Computed values

cubic TaN (100) deposited on orthorhombic Rb2S3 (110); r2SCAN+rVV10; d_min (film–substrate) 2.56 angstrom; interface dipole 1.02 eV
Zr3In/a-SiO2; r2SCAN (remark: a learned potential made the glass); WF_eff 3.88 eV; metal work function after separation from the dielectric 3.72 eV; rigid work of separation 1.56 J/m2
tetragonal CsN3 (112) deposited on TiO2 (100) [P42/mnm]; r2SCAN+rVV10; W_sep 0.653 J/m2; d_min (film–substrate) 2.23 angstrom; interface dipole -2.47 eV
cubic AlAs (110)/tetragonal BaSrTi2O6 (100) [perovskite (110)] interface; r2SCAN+rVV10 with HSE06 band edges; valence band lineup (film measured from the substrate) 3.19 eV; conduction band lineup (film measured from the substrate) 1.87 eV